Calculated properties

[ωB97M-V//r²SCAN+rVV10] gaseous InF2(OCH3) (remark: only r2SCAN+rVV10 has a lab check's verdict): association energy of two monomers per dimer, negative if bound = -2.59 eV
[rev-vdW-DF2//r²SCAN+rVV10] gaseous Ga(OCH3)3 (remark: only r2SCAN+rVV10 has a lab check's verdict): association energy of two monomers per dimer, negative if bound = -1.85 eV
[HSE06-D3(BJ)//r²SCAN+rVV10] gaseous AlF2(C2H5) (remark: only r2SCAN+rVV10 has a lab check's verdict): association energy of two monomers per dimer, negative if bound = -2.00 eV